Computed values

HSE06 predicts that an interstitial ruthenium atom (Ru_i) in monoclinic hafnium oxide (charge +2, spin 1, about Ci symmetry, nucleus: Ru with 4 O at 2.00 Å and 2 Hf at 2.56 to 2.57 Å, part of the defect and with the most spin) (remark: the ground state is unsure) has a Voronoi spin population of the atom of 1.640 electrons, a s-projected spin magnetization within the atom's PAW sphere of 0.026 electrons, a local p-channel spin population (PAW-sphere projection) of 0.004 electrons and a Nd↑ − Nd↓ in the atom's PAW sphere of 1.506 electrons.
HSE06 gives substitutional germanium on the hafnium site (GeHf) in hafnon (hafnium silicate) (remark: the host's gap may be too narrow) a (0/-2) defect level above the top of the valence band of 3.95 eV and a (0/-2) defect level below the bottom of the conduction band of 3.26 eV.
LAK on r2SCAN geometries predicts that a Ga atom (bonded to 4 O; to 5 O without the defect; 3.82 Å from the defect) at an O vacancy (charge +2; the missing O was bonded to 3 Ga; nearest metals Ga at 1.8 Å, Ga at 2.1 Å, Ga at 2.3 Å, In at 2.8 Å and Ga at 3.3 Å) in In-Ga-Zn oxide (amorphous, 1:4:1 metal atomic ratio) (remark: such values missed their lab check; a learned potential made the glass; includes a lasting rearrangement of the glass) has a ⁷¹Ga quadrupolar coupling constant C_Q of -14.0 MHz.
r2SCAN+rVV10 predicts that the band of the O-H stretch of hydrogen-bonded OH bonded to two Ga (the 3rd highest in wavenumber of 4 such; 2 modes per cell) on hydroxylated (010) face of β-phase Ga2O3 with singly coordinated OH at 5.8 nm⁻² and bridging OH at 5.8 nm⁻² (cell area 1.4 nm²) (remark: such values missed their lab check in r2SCAN+rVV10; noisy force constants) has an intensity-weighted band centre (harmonic) of 3262 cm-1 and a harmonic wavenumber with deuterium substituted for hydrogen of 2378 cm-1.